DFT results

| Compound | Symmetry | Case | Method | Remark | Result |
|---|---|---|---|---|---|
| MgInF5 | Immm, no. 71 | - | LDA | doubtful: it includes the strain energy of another functional's geometry | formation energy from the elements -3.05 eV atom⁻¹ |
| La5SbBi4 | I4/m, no. 87 | +2% uniaxial strain along [001] | r²SCAN | - | density of states within about 0.2 eV of the Fermi energy 0.070 states/eV per atom; energy difference ΔE with respect to the unstrained lattice 4.966 meV per atom; applied uniaxial stress (σ > 0 for tension) 2.119 GPa |
| MoCr3Al2C2 | P3m1, no. 156 | +1% biaxial strain in the (10-10) plane, other dimensions held | r²SCAN+SOC | - | density of states within about 0.2 eV of the Fermi energy 0.708 states/eV per atom |
| Ca2YSbO6 | Fm-3m | - | r²SCAN | doubtful | harmonic mean of the directional hole effective masses 1.348 m₀ |